H at an interstitial site in cubic diamond (carbon) (charge 0, spin 1/2, about D3d symmetry, nucleus: C with 4 C at 1.52 to 1.55 Å, 2.29 Å from the atom with the most spin, mean of 6 alike) was studied in r²SCAN on HSE06 geometries, where its net spin on the atom (in its Voronoi cell) equals 0.016 electrons.

The hop of a host Al atom into an adjacent Al vacancy in Al2Sc in Fd-3m, No. 227 (2.67 Å jump with fractional vector 0, 0.25, 0.25) was studied in r²SCAN (remark: not checked against measurements), where its energy barrier equals 0.62 eV.

Within r²SCAN on r²SCAN+rVV10 geometries, an O atom (in CO; bonded to C; one of 2 alike) of reacted CoCp(CO)2 (split into C5H5Co (on Ir) and 2 × CO (on Ir)) on bare Ir(111) (coverage 0.98 per nm²) (remark: other products may be lower) is found to have a Bader charge of O (ground state) of -1.13 e, a Bader charge of O (with the core hole, counting its charge) of -0.71 e and an adsorbate's gain of Bader electrons with the core hole (which overstates the charge transfer) of 0.98.

A Zn atom (neighbours O at 2.04, 2.04, 2.06, 2.25 and 2.30 Å; nearest metal In at 3.01 Å; 2.76 Å from the defect) at interstitial H (charge +1; as a hydroxyl; nearest metals Zn at 2.4 Å, In at 2.7 Å, In at 2.7 Å, Zn at 2.8 Å and In at 2.9 Å) in a-InZnO (In:Zn = 2:1) was studied in r²SCAN ΔSCF (remark: not checked against measurements; a learned potential made the glass; includes a lasting rearrangement of the glass; without the cell's charged background, about 0.2 eV higher per unit of positive charge), where its core-level Zn 2p binding-energy shift (relative to its element's mean in the defect-free film) equals 0.29 eV.

Within scalar-relativistic ωB97M-V, an isolated system of one neutral argon atom and one neutral ruthenium atom (lowest electronic state found, head-on collision, by centre-of-mass energy) (remark: not checked against measurements) is found to have a distance of closest approach (at 1 eV) of 2.161 Å, a distance of closest approach (at 3 eV) of 1.870 Å, a distance of closest approach (at 10 eV) of 1.590 Å, a distance of closest approach (at 30 eV) of 1.318 Å, a distance of closest approach (at 100 eV) of 1.030 Å and a distance of closest approach (at 300 eV) of 0.802 Å.

Within harmonic transition-state theory on RPBE//rev-vdW-DF2, the cleavage of cyclo[CH(SiH3)CHCHCHCH]* to C5H5* and SiH3* over Si-terminated RhSi(011) (MnP-type cell with b < a < c) (remark: a pose with a barely broken bond is lower; it probably has a faster way to split; only an estimate, as no saddle converged) is found to have a log10 of the forward rate constant in s⁻¹ (200 °C) of 9.4, a log10 of the forward rate constant in s⁻¹ (300 °C) of 10.2 and a log10 of the forward rate constant in s⁻¹ (400 °C) of 10.7.

Within RPBE + harmonic transition-state theory on rescaled rev-vdW-DF2 geometries and vibrations, O in-diffusion at Al-terminated Al3Ti(110) (the most weakly bound atom of an adsorbed layer of 10.0 O atoms/nm² (7 per cell), with the others left on the surface, from its most stable site on the surface to that up to 2.15 Å deep) (remark: not checked against measurements; the layer reconstructs the surface, and other reconstructions may be lower; metastable, as a structure with one of the layer's atoms under the surface lies lower; rough, as the saddle is mainly a motion of other atoms) is found to have a log10 of the rate constant in s⁻¹ (200 °C) of 3.8, a log10 of the rate constant in s⁻¹ (300 °C) of 5.4 and a log10 of the rate constant in s⁻¹ (400 °C) of 6.6.

neutral Ga–O bond hydrolysis in Ga(OH)F(H2O)–OGa(OH)2(H2O) (Ga2O3 cluster model) in water (3 further explicit waters, in pure water, hydrolysis) was studied in LC-ωPBE-D3(BJ)/SMD//B3LYP-D4 (remark: this method missed its lab check; includes the metal's uptake of water; the metal may hold too few waters; forms with a further bridge, which can be much lower, were left out), where its Gibbs energy of the reactant complex relative to the separated reactants (25 °C) equals -9.1 kJ/mol, its Gibbs energy of the transition state relative to the separated reactants (Ga-O breaks, 25 °C) equals 21.4 kJ/mol and its Gibbs energy of the product complex relative to the separated reactants (25 °C) equals 0.1 kJ/mol.

an O vacancy near the amorphous Al2O3/β-Ga2O3(-201) interface (0.7 Å into the amorphous Al2O3 from interface 2, at a site bonded to 2 Al + 2 Ga) was studied in HSE06 (remark: one site in one model; a lower structure may be missing; this method missed its lab check), where its effective correlation energy U (charge +1) equals -0.16 eV.

Ni adatom on free-standing O-doped 1H-TaS2 monolayer (one upper-face S replaced by O) was studied in r²SCAN+rVV10 on rev-vdW-DF2 geometries (remark: this method missed its lab check; noisy, as this method makes the sheet falsely magnetic), where its binding energy (at its deepest site, against the free atom, positive if bound) equals 4.27 eV, its energy relative to the free atom (at the transition state for passing through) equals -1.62 eV, its energy relative to an adatom on the pristine sheet (at its deepest site) equals -0.28 eV and its energy relative to an adatom on the pristine sheet (at the transition state for passing through) equals 2.38 eV.

Within B2GP-PLYP-D3(BJ)//ωB97X-D3(BJ), the electron-impact fragmentation of SnF4(C2H4) gas into the cation SnF3(C2H4)⁺ and the atomic anion F⁻ (remark: not checked against measurements) is found to have a thermochemical threshold energy at 0 K of 9.27 eV.

Ni solute in titanium nitride in Fm-3m, No. 225 (rich limits set by the pure elements or spontaneous vacancies, ignoring other compounds) was studied in r²SCAN (remark: not checked against measurements), where its equilibrium activation energy of diffusion as an interstitial, from its most stable site (Ti-rich) equals 4.73 eV and its equilibrium activation energy of diffusion as an interstitial, from its most stable site (N-rich) equals 6.22 eV.

the surface reaction WCl6* + SiI3* ⟶ WCl5* + SiClI3* on the Si-terminated tetragonal WSi2(112) slab was studied in harmonic transition-state theory on r²SCAN+rVV10//rev-vdW-DF2 (remark: the same calculation in rev-vdW-DF2 missed its lab check on barriers; only an estimate, as no saddle converged; further bonds break past the saddle), where its log10 of the forward rate constant in s⁻¹ (200 °C, per site at unit coverages) equals -2.5, its log10 of the forward rate constant in s⁻¹ (300 °C, per site at unit coverages) equals 0.1 and its log10 of the forward rate constant in s⁻¹ (400 °C, per site at unit coverages) equals 1.9.

Within transition-state theory on optB88-vdW//r²SCAN+rVV10, the reaction MoOCl4 → MoOCl4* (between the inhibitors) at a full inhibitor layer of butanal (bound by butanal → C4H7O* + ½ H2; 5.9 per nm²), less one molecule per cell, on clean (110) facet of Mo (1.54 nm² cell, gas at 10 Pa) (remark: not checked against measurements; from a constrained structure, not a true saddle; other bonds change too; the top may be a constrained point on the way into the layer; with estimated vibrations) is found to have a log10 of the reverse rate constant in s⁻¹ (400 °C) of 7.1.

Within PBEsol ΔSCF on r²SCAN+rVV10 geometries, a surface O atom (bonded to H and 2 Al; donating an H bond to O; 2.5 Å below the adsorbate-free surface's top heavy atom) beside reacted CF3COOH (split into C2F3O2 (on Al) and H (on O)) on amorphous Al2O3 with 7.2 OH per nm² (coverage 0.90 per nm²) (remark: its lab check passed, but had no case like this; one small patch, and a learned potential made the glass; the surface is metastable, as it has a lower form; other products may be lower) is found to have a core-level O 1s binding energy (from the vacuum level of the adsorbate-free surface, calibrated to one measured line) of 538.05 eV and a core-level O 1s binding-energy shift (relative to the substrate's own line) of 2.01 eV.

Within HSE06 on r²SCAN geometries, a Ga atom (neighbours O at 1.86, 1.87 and 1.88 Å; H at 1.56 Å; nearest metal In at 3.07 Å; 1.56 Å from the defect) at an O vacancy holding two H (charge 0; as two H on metals; the missing O was bonded to 2 In and 2 Ga; nearest metals Ga at 1.7 Å, Ga at 2.2 Å, In at 2.4 Å, In at 2.4 Å and Zn at 3.6 Å) in amorphous In-Ga-Zn oxide (In:Ga:Zn = 4:2:3) (remark: such values missed their lab check; a learned potential made the glass; the sign means little, as η is near 1) is found to have a quadrupole coupling C_Q of ⁷¹Ga of -19.5 MHz and a field-gradient asymmetry η of 0.97.

a Ga dangling bond (backed by three N) with added Cl near the interface of Al2O3 on Al0.25Ga0.75N(0001) (0.8 Å into the Al0.25Ga0.75N from interface 1, the Ga face, (0001), of Al0.25Ga0.75N against Al2O3) was studied in HSE06 (remark: one site in one model), where its net spin moment (charge state +1) equals 1 μB, its length of the Cl atom's shortest bond, to Ga (charge state +1) equals 2.324 Å, its intrinsic atomic orbital (IAO) charge of the Cl atom (charge state +1) equals 0.06 e and its largest Hirshfeld spin of one atom, on Cl (charge state +1) equals 0.43 μB.

an isolated pair of neutral In and Cs atoms (lowest electronic state found, positive if the Cs end is positive) was studied in scalar-relativistic r²SCAN, where its dipole moment (0.35 Å apart) equals 5.43 D, its dipole moment (0.4 Å apart) equals 5.70 D, its dipole moment (0.45 Å apart) equals 1.37 D, its dipole moment (0.5 Å apart) equals 0.85 D, its dipole moment (0.6 Å apart) equals -0.62 D and its dipole moment (0.7 Å apart) equals 1.53 D.

Mo on the Ga site in beta-gallium oxide (charge +3, on the Ga site with 4 O at 1.84 to 1.87 Å, atom: O with 1 Mo at 1.75 Å and 2 Ga at 2.20 to 2.21 Å, 1.8 Å from the defect) was studied in HSE06 ΔSCF on r²SCAN geometries (remark: such values missed their lab check), where its core-level O 1s binding-energy shift (relative to the same site in the perfect crystal) equals 2.65 eV and its core-level O 1s binding-energy shift (relative to the mean over O's sites in the perfect crystal) equals 2.42 eV.

Ba on the W site in 2H-tungsten disulfide was studied in DD-RSH-CAM (remark: not converged with the cell's size; unreliable, as a larger cell changes the relaxation energy greatly), where its mean phonon energy (hole capture at charge -2) equals 17 meV.

the reaction cymene* → cyclo[C(CH(CH3)2)CHCHC(CH2)CHCH]* + H* on Ru(0001) (cymene: p-cymene) was studied in harmonic transition-state theory on RPBE//rev-vdW-DF2, where its log10 of the forward rate constant in s⁻¹ (200 °C) equals 11.7, its log10 of the forward rate constant in s⁻¹ (300 °C) equals 12.0, its log10 of the forward rate constant in s⁻¹ (400 °C) equals 12.2, its log10 of the backward rate constant in s⁻¹ (300 °C, per site at unit coverages) equals 6.9 and its log10 of the reaction probability per collision from the gas (300 °C) equals -6.2.

Within LAK, β-thallium (r2SCAN structure) (remark: the lattice has imaginary phonons at 295 K in one or more functionals) is found to have a mean Fermi velocity of 13.5 ×10⁵ m/s.

one Bi atom on a free-standing trigonal-prismatic (1H) MoSe2 monolayer lacking one Se atom in the upper face and the Se atom directly beneath it was studied in r²SCAN+rVV10 (remark: not checked against measurements), where its barrier to pass through the sheet from where it lands equals 2.47 eV.

O-vacancy defect in a sandwich of Ru(0001), amorphous HfO2 and Ru(0001) (2.2 Å from the electrode's outer plane at interface 1, at a site bonded to 3 Hf + 1 Ru, 10.5×10¹³ per cm²) was studied in HSE06 (remark: one site in one model; includes a wider rearrangement of the stack; run without spin; not checked against measurements), where its formation energy at the electrode's Fermi level (against O2 molecules) equals 3.78 eV, its scavenging energy to move this site's O into the electrode (negative if favourable) (between the electrode's inner atoms) equals 4.85 eV and its energy to move this site's O to the nearer interface (negative if favourable) equals 0.29 eV.

Within DD-r²SCAN, Cr on the Ti site in anatase titanium dioxide (in its lowest form at each charge) (remark: the supercell may bias an open shell's anisotropy; not checked against measurements) is found to have a slope of the formation energy with tensile biaxial strain in the (001) plane (charge 0) of 0 meV/%, a slope of the formation energy with tensile strain under uniaxial stress along [100] (charge 0, minimum over orientations) of -35 meV/% and a slope of the formation energy with tensile strain under uniaxial stress along [100] (charge 0, maximum over orientations) of 35 meV/%.

The band of the umbrella of CH3 bonded to C (mixed with the wag of CH2 bonded to C and N; one mode per cell) at the reacting site after the step Si-H* + Hf(NEtMe)4 → Si-NEtMe* + HfH(NEtMe)3 on Si(100)-(2×1), with one H on each dimer atom (1.2 nm² cell) was studied in PBEsol (remark: the product may have lower forms), where its harmonic wavenumber equals 1332 cm-1.

A Ga atom (bonded to 5 O at 1.86 to 2.00 Å) in a-InGaO (In:Ga = 1:1) (defect-free, quenched sample 2) was studied in r²SCAN (remark: such values missed their lab check; a learned potential made the glass), where its quadrupole coupling C_Q of ⁷¹Ga equals 19.3 MHz and its field-gradient asymmetry η equals 0.33.

the electron-impact fragmentation of LuCl2 gas into the cation LuCl⁺ and the atomic anion Cl⁻ was studied in ωB97M-V//ωB97X-D3(BJ) (remark: not checked against measurements), where its thermochemical threshold energy at 0 K equals 7.98 eV.

Within r²SCAN on r²SCAN+rVV10 geometries, a Hf atom (in Cl2H2HfN; bonded to N and 2 Cl, and to 2 O of the surface) of the adsorbed product of the step O-HfCl3* + NH3 → O-HfCl2(NH2)* + HCl (earlier: HfCl4 binds at O-H and loses Cl as HCl) on (101) face of alpha-cristobalite SiO2 carrying 4.9 hydroxyls per square nanometre as single silanols (coverage 0.61 per nm²) (remark: the product may have lower forms) is found to have a Bader charge of Hf (ground state) of 2.49 e, a Bader charge of Hf (with the core hole, counting its charge) of 2.57 e and an adsorbate's gain of Bader electrons with the core hole (which overstates the charge transfer) of 0.30.

Within scalar-relativistic LDA, an isolated system of one neutral neon atom and one neutral krypton atom (lowest electronic state found, relative to the separate atoms) (remark: the same calculation in r2SCAN missed its lab check on noble gases' repulsion below 80 eV) is found to have an interaction energy (0.45 Å apart) of 1003.9 eV, an interaction energy (0.5 Å apart) of 750.7 eV, an interaction energy (0.6 Å apart) of 441.4 eV, an interaction energy (0.7 Å apart) of 261.4 eV, an interaction energy (0.8 Å apart) of 156.5 eV and an interaction energy (0.9 Å apart) of 96.98 eV.

an isolated Al adatom on tetragonal D0_22 Al3Nb(001) with Al termination (ideal cut, lowest-energy termination) was studied in RPBE (remark: the same calculation in r2SCAN missed its lab check on pure metals' adatoms; this ideal face wouldn't be stable in equilibrium), where its migration barrier equals 0.67 eV and its migration barrier counted from the lowest metastable state on its path equals 0.56 eV.

Within r²SCAN+rVV10//rev-vdW-DF2, the bond-breaking step that turns adsorbed CH3N into adsorbed CH3 plus nitrogen adatom on Ni/Si-terminated NiSi(111) (remark: the same calculation in rev-vdW-DF2 missed its lab check) is found to have an activation barrier from the adsorbed reactant of 2.29 eV.